Computed values

With ωB97X-D3(BJ), we obtain for gaseous Ge(SH) (name: (sulfanyl)germanium) a germanium–sulfur distance of 2.196 angstrom.